DFT results

fcc Cu(110) capped with a thin melt-quenched Si$_3$N$_4$ layer, film areal density 51×10¹⁴ cm⁻², averaged over 2 structural models, A = 108 Å² by DFT (r2SCAN) (remark: a learned potential made the layer) -> mean Cu-N bond length at the interface with the substrate, added-atom bonds only 2.06 Å, mean Cu-Si bond length at the interface with the substrate, added-atom bonds only 2.66 Å
nitrogen adsorption system on fcc copper (110) with one adsorbed atom per cell, slab supercell with a 108 Å² surface area per side by DFT (r2SCAN) -> mean Cu-N bond length at the interface with the substrate, added-atom bonds only 1.99 Å